DFT results

Crystal  Case  Method  Remark  Total ionization cross section at an incident electron energy of 10 eV [Å²]  Total ionization cross section at an incident electron energy of 12 eV [Å²]  Total ionization cross section at an incident electron energy of 15 eV [Å²]  Total ionization cross section at an incident electron energy of 20 eV [Å²]  Total ionization cross section at an incident electron energy of 30 eV [Å²]  Total ionization cross section at an incident electron energy of 50 eV [Å²]
gaseous C6F5  name: pentafluorophenyl radical  binary-encounter-Bethe (BEB) theory on Hartree-Fock orbitals with an ωB97M-V threshold  not checked against measurements; its ionization threshold is unsure  0.000655  0.332  0.931  2.22  5.84  10.3
gaseous RuHF  name: fluorohydridoruthenium  binary-encounter-Bethe (BEB) theory on Hartree-Fock orbitals with an ωB97M-V threshold  not checked against measurements; Hartree-Fock's electronic state may differ from DFT's; a ground state's spin is unsure  0.0130  0.189  0.704  1.94  3.80  5.36
gaseous Ru(O)H2  name: dihydridooxoruthenium  binary-encounter-Bethe (BEB) theory on Hartree-Fock orbitals with an ωB97M-V threshold  not checked against measurements; Hartree-Fock's electronic state may differ from DFT's  0.0441  0.179  0.924  2.52  4.72  6.53
gaseous ScH(vinyl)2  name: hydridodivinylscandium  binary-encounter-Bethe (BEB) theory on Hartree-Fock orbitals with an ωB97M-V threshold  not checked against measurements; Hartree-Fock's electronic state may differ from DFT's  0.134  1.15  3.08  6.10  10.2  13.3
gaseous P(OH)  name: hydroxophosphorus  binary-encounter-Bethe (BEB) theory on Hartree-Fock orbitals with an ωB97M-V threshold  not checked against measurements  0.188  0.589  1.19  2.27  3.83  5.01
gaseous MgH(vinyl)  name: hydrido(vinyl)magnesium  binary-encounter-Bethe (BEB) theory on Hartree-Fock orbitals with an ωB97M-V threshold  not checked against measurements  0.141  0.957  2.36  4.42  6.95  8.55
gaseous C3F3  name: trifluoropropargyl radical  binary-encounter-Bethe (BEB) theory on Hartree-Fock orbitals with an ωB97M-V threshold  not checked against measurements  0.0473  0.164  0.617  1.44  3.49  5.92
gaseous SiF2(NHMe)  name: difluoro(methylamido)silicon  binary-encounter-Bethe (BEB) theory on Hartree-Fock orbitals with an ωB97M-V threshold  not checked against measurements  0.151  0.388  0.902  2.23  5.10  7.91
gaseous SiH(NHtBu)  name: (tert-butylamido)hydridosilicon  binary-encounter-Bethe (BEB) theory on Hartree-Fock orbitals with an ωB97M-V threshold  not checked against measurements  0.519  1.24  2.73  6.34  11.6  15.7
gaseous CI  name: iodomethylidyne radical  binary-encounter-Bethe (BEB) theory on Hartree-Fock orbitals with an ωB97M-V threshold  not checked against measurements  0.147  0.571  1.85  3.59  5.62  6.89
gaseous CHClI2  name: chlorodiiodomethane  binary-encounter-Bethe (BEB) theory on Hartree-Fock orbitals with an ωB97M-V threshold  not checked against measurements  0.138  1.31  3.84  7.64  12.1  15.1
gaseous As(tBu)Cl2  name: (tert-butyl)dichloroarsine  binary-encounter-Bethe (BEB) theory on Hartree-Fock orbitals with an ωB97M-V threshold  not checked against measurements  0.128  0.516  2.32  6.87  13.4  18.8
gaseous In(SiH3)3  name: tris(silyl)indium  binary-encounter-Bethe (BEB) theory on Hartree-Fock orbitals with an ωB97M-V threshold  not checked against measurements  0.618  1.63  4.12  8.54  14.1  17.6
gaseous GeF(dmamp)  name: (1-dimethylamino-2-methyl-2-propoxo)fluorogermanium  binary-encounter-Bethe (BEB) theory on Hartree-Fock orbitals with an ωB97M-V threshold  not checked against measurements  0.239  0.691  2.04  6.26  13.4  20.0
gaseous pyrazine  -  binary-encounter-Bethe (BEB) theory on Hartree-Fock orbitals with an ωB97M-V threshold  not checked against measurements  0.0200  0.380  1.33  3.32  6.73  9.91
gaseous AlMe3  name: trimethylaluminium (TMA)  binary-encounter-Bethe (BEB) theory on Hartree-Fock orbitals with an ωB97M-V threshold  not checked against measurements  0.0606  0.683  1.83  5.02  9.10  12.1
gaseous InMe3(PMe3)  name: trimethyl(trimethylphosphine)indium  binary-encounter-Bethe (BEB) theory on Hartree-Fock orbitals with an ωB97M-V threshold  not checked against measurements  0.814  1.97  4.25  9.91  18.0  24.6
gaseous BCpCl2  name: dichloro(cyclopentadienyl)borane  binary-encounter-Bethe (BEB) theory on Hartree-Fock orbitals with an ωB97M-V threshold  not checked against measurements  0.269  0.748  2.39  6.28  12.1  17.1
gaseous SiMe(vinyl)  name: methyl(vinyl)silicon  binary-encounter-Bethe (BEB) theory on Hartree-Fock orbitals with an ωB97M-V threshold  not checked against measurements  0.580  1.38  2.75  5.36  8.88  11.4
gaseous PtBr3  name: platinum tribromide  binary-encounter-Bethe (BEB) theory on Hartree-Fock orbitals with an ωB97M-V threshold  not checked against measurements; Hartree-Fock's electronic state may differ from DFT's  0.0214  0.542  2.85  6.83  11.8  15.6
gaseous HfCl3(NHMe)  name: trichloro(methylamido)hafnium  binary-encounter-Bethe (BEB) theory on Hartree-Fock orbitals with an ωB97M-V threshold  not checked against measurements; Hartree-Fock's electronic state may differ from DFT's  0.0404  0.304  1.85  6.07  11.8  16.4
gaseous HfCl3(StBu)  name: (tert-butanethiolato)trichlorohafnium  binary-encounter-Bethe (BEB) theory on Hartree-Fock orbitals with an ωB97M-V threshold  not checked against measurements; Hartree-Fock's electronic state may differ from DFT's  0.128  0.617  2.86  9.03  17.5  24.4
gaseous PbI4  name: lead tetraiodide  binary-encounter-Bethe (BEB) theory on Hartree-Fock orbitals with an ωB97M-V threshold  not checked against measurements; too low, as an outer core shell is left out  0.571  3.64  8.99  15.6  22.4  25.7
gaseous PH2Br  name: bromophosphine  binary-encounter-Bethe (BEB) theory on Hartree-Fock orbitals with an ωB97M-V threshold  not checked against measurements  0.00804  0.467  1.71  3.91  6.51  8.23
gaseous NHiPr  name: isopropylaminyl radical  binary-encounter-Bethe (BEB) theory on Hartree-Fock orbitals with an ωB97M-V threshold  not checked against measurements; its ionization threshold is unsure  0.00465  0.126  0.745  2.80  6.11  9.07
gaseous FeBr(CO)3  name: bromotricarbonyliron  binary-encounter-Bethe (BEB) theory on Hartree-Fock orbitals with an ωB97M-V threshold  not checked against measurements; Hartree-Fock's electronic state may differ from DFT's; a ground state's spin is unsure  0.124  0.599  1.89  4.08  8.28  12.2
gaseous Ni(PF3)4  name: tetrakis(trifluorophosphine)nickel  binary-encounter-Bethe (BEB) theory on Hartree-Fock orbitals with an ωB97M-V threshold  not checked against measurements; its ionization threshold is unsure; Hartree-Fock's electronic state may differ from DFT's  0.109  0.466  1.02  2.40  8.40  16.2
gaseous H2Se  name: hydrogen selenide  binary-encounter-Bethe (BEB) theory on Hartree-Fock orbitals with an ωB97M-V threshold  not checked against measurements  0.0507  0.476  1.23  2.60  4.15  5.09
gaseous Fe(CO)5  name: pentacarbonyliron  binary-encounter-Bethe (BEB) theory on Hartree-Fock orbitals with an ωB97M-V threshold  not checked against measurements; its ionization threshold is unsure; Hartree-Fock's electronic state may differ from DFT's  0.306  0.647  1.17  2.77  7.47  12.5
gaseous HfCl3  name: hafnium trichloride  binary-encounter-Bethe (BEB) theory on Hartree-Fock orbitals with an ωB97M-V threshold  not checked against measurements; Hartree-Fock's electronic state may differ from DFT's  0.248  0.483  1.72  5.14  9.28  12.4
gaseous MoCl4  name: molybdenum tetrachloride  binary-encounter-Bethe (BEB) theory on Hartree-Fock orbitals with an ωB97M-V threshold  not checked against measurements; Hartree-Fock's electronic state may differ from DFT's  0.115  0.397  1.50  5.41  10.6  14.8
gaseous PH2(NHMe)  name: (methylamino)phosphine  binary-encounter-Bethe (BEB) theory on Hartree-Fock orbitals with an ωB97M-V threshold  not checked against measurements  0.139  0.734  1.71  3.75  6.71  9.02